{"formula": "tmm adsorbed on Mo(111)", "case": "tmm: trimethylenemethane", "xc": "rev-vdW-DF2", "Bader charge on the adsorbate (net) [e]": -0.93, "work function shift on adsorption at 1 adsorbate per 1.2 nm² [eV]": -0.24, "highest unscaled harmonic adsorbate frequency ω_max [1/cm]": 3037}
{"formula": "reaction of adsorbed H₂O with adsorbed O to give 2 adsorbed OH on Ir(211)", "xc": "harmonic transition-state theory on RPBE//rev-vdW-DF2", "log10 of the site-normalized forward rate constant in s⁻¹ at unit coverages, 200 °C": 9.8, "log10 of the site-normalized forward rate constant in s⁻¹ at unit coverages, 300 °C": 10.1, "log10 of the site-normalized forward rate constant in s⁻¹ at unit coverages, 400 °C": 10.3, "300 °C reverse rate constant per site at unit coverages, log10(k/s⁻¹)": 8.0}
{"formula": "one HF molecule on free-standing monolayer h-BN with a triangular nine-atom hole (six B and three N) whose 9 rim atoms each carry one H", "xc": "RPBE-D3(0) on r2SCAN+rVV10 geometries", "remark": "r2SCAN+rVV10 missed its lab check on the few such cases measured; a lower path may be missing; partly strain, at r2SCAN+rVV10's lattice constant", "barrier to pass through the sheet from its deepest physisorption well [eV]": 0.31, "barrier height from the potential well within the aperture to the top of the permeation energy profile [eV]": 0.31}
{"formula": "bare Ru(0001)", "case": "surface Ru atom (bonded to H and 9 Ru, and to C of the adsorbate; level with the adsorbate-free surface's top heavy atom; one of 3 alike) beside intact adsorbed (benzene)(1,3-cyclohexadiene)ruthenium, coverage 0.99 per nm²", "xc": "r2SCAN on r2SCAN+rVV10 geometries", "remark": "partly dissociated, with a bond stretched by over 18%; at best metastable, as a reacted form is lower", "ground-state QTAIM charge of Ru [e]": 0.02, "Bader charge of Ru with the core hole (hole charge included) [e]": -0.26, "spread of initial-state Ru 3d5/2 binding-energy shifts over like sites (maximum minus minimum) [eV]": 0.06}
{"formula": "MoSi₂", "sg": "I4/mmm, #139", "case": "vacancy-mediated Li diffusion, on Si's site, paired with a vacancy of Si, rich limits set by the pure elements or spontaneous vacancies, ignoring other compounds", "xc": "r²SCAN", "remark": "this method missed its lab check; may not be converged with the cell's size; diffusion in real samples may be far faster", "Q with thermal equilibrium vacancies (Mo-rich limit) [eV]": 2.82, "Q with thermal equilibrium vacancies (Si-rich limit) [eV]": 3.52}
{"formula": "5-atom Al cluster adsorbed on Si(111) whose top Si atoms each carry one CH₃", "case": "lowest flat-lying form", "xc": "r2SCAN+rVV10", "remark": "may include a change of the surface itself", "min. d(Al–Al), intracluster [Å]": 2.47, "distance to the nearest surface H atom [Å]": 3.12, "net Hirshfeld spin moment of the cluster [Bohr magnetons]": 0.8, "adhesion energy relative to the free cluster frozen in its supported geometry (positive = bound) [eV]": 0.50}
{"formula": "amorphous InGaZnO4 of low density (5.53 g/cm³)", "case": "Ga atom (bonded to 4 O; 3.95 Å from the defect) at interstitial H (charge +1; as a hydroxyl; nearest metals In at 2.6 Å, In at 2.7 Å, Zn at 2.8 Å, Zn at 3.0 Å and In at 3.1 Å)", "xc": "LAK on r2SCAN geometries", "remark": "such values missed their lab check; a learned potential made the glass", "⁷¹Ga NMR quadrupolar coupling parameter C_Q [MHz]": -21.3}
{"formula": "*HN(CH₃)₂ → *N(CH₃)₂ + *H on Mo₃Si(110) (Si-terminated)", "xc": "harmonic transition-state theory on RPBE//rev-vdW-DF2", "200 °C forward rate constant, log10(k/s⁻¹)": 2.7, "300 °C forward rate constant, log10(k/s⁻¹)": 4.5, "400 °C forward rate constant, log10(k/s⁻¹)": 5.9, "300 °C reverse rate constant per site at unit coverages, log10(k/s⁻¹)": 7.2, "log10 of the probability of reaction per surface impingement from the gas at 300 °C": -10.2}
{"formula": "orthorhombic Hf0.5Zr0.5O2(100) on amorphous SiO2", "case": "O atom (bonded to 1 Si at 1.69 Å, 1 Zr at 2.20 Å and 1 Hf at 2.48 Å; 2.0 Å from the defect's centre; 0.1 Å into the amorphous SiO2 from the interface) at an O vacancy (charge +2; 1.8 Å into the orthorhombic Hf0.5Zr0.5O2 from the interface) in a stack", "xc": "PBEsol ΔSCF on HSE06 geometries", "remark": "atoms' shifts narrowly missed their lab check; one small model of the interface; the alloy is an ordered stand-in", "change in the same atom's O 1s binding energy on introducing the defect [eV]": 1.27, "initial-state term of ΔEB(O 1s) relative to the same atom in the defect-free model [eV]": 1.51, "O 1s chemical shift due to final-state effects, relative to the same atom in the defect-free system [eV]": -0.24}
{"formula": "amorphous oxide with a metal composition of In:Ga:Zn = 1:4:1", "case": "Zn atom (bonded to 4 O at 1.97 to 2.02 Å), defect-free, quenched sample 2", "xc": "HSE06 on r2SCAN geometries", "remark": "such values missed their lab check; a learned potential made the glass", "⁶⁷Zn NMR quadrupolar coupling parameter C_Q [MHz]": 18.9}
{"formula": "low quartz (SiO₂)", "case": "B incorporated on the Si sublattice, charge +1, spin 1, about C2 symmetry, nucleus: Si with 4 O at 1.60 to 1.63 Å, 3.87 Å from the atom with the most spin, mean of 2 alike", "xc": "HSE", "remark": "a lower, rearranged state exists; HSE06, which gave the structure, may spread the hole too far; the isotropic part lacks core polarization", "isotropic ²⁹Si hyperfine parameter A_iso [MHz]": 1.16, "axial component b of the ²⁹Si hyperfine tensor (A∥ = a + 2b) [MHz]": -0.14}
{"formula": "an isolated pair of neutral Ni and Sb atoms", "case": "lowest electronic state found, relative to the separate atoms", "xc": "scalar-relativistic PBE0", "remark": "not checked against measurements", "potential energy of interaction with the atoms 0.3 Å apart [eV]": 8853.2, "potential energy of interaction with the atoms 0.35 Å apart [eV]": 5955.2, "potential energy of interaction with the atoms 0.4 Å apart [eV]": 4162.3, "potential energy of interaction with the atoms 0.45 Å apart [eV]": 2992.1, "potential energy of interaction with the atoms 0.5 Å apart [eV]": 2136.4, "potential energy of interaction with the atoms 0.6 Å apart [eV]": 1138.4}